DFT results

compound, space group, system, theory, remark, substitutional energy [eV]
Zn4LaMg8, I4/mmm, "substitutional In on the Zn site (In_Zn) (site 1 of 2), 1 out of 16", DFT (LDA), doubtful: it includes the strain energy of another functional's geometry, -0.17
Ca3Cu2, P4/mbm, "Sc substituting for Ca (6-fold site), 1 in 18", DFT-PBEsol, -, 0.21
silica, P6322, "substitutional Li on the Si site (Li_Si), 1 out of 12", DFT-r2SCAN, -, 11.10
orthorhombic tungsten trioxide, Pbcn, "substitutional Fe on the W site (Fe_W), 1 out of 8", DFT-HSE06, doubtful: the cell isn't fully relaxed, 8.40
CdAgCsTe2, I-4m2, "substitutional Al on the Cd site (Al_Cd), 1 out of 5", DFT-r2SCAN, -, 1.19
A15 Mo3Ge, Pm-3n, "substitutional Hf on the Mo site (Hf_Mo), 1 out of 24", DFT-PBEsol, -, -0.45
Sc2HfRu3, P-3m1, "Pd substituting for Ru (next to 1 Hf and 7 Sc), 1 in 18", DFT-PBEsol, -, -1.17
Ge3Si2, I-4m2, "Al substituting for Si (site 1 of 2), 1 in 20", MACE-MPA-0 (machine-learned potential), -, 0.15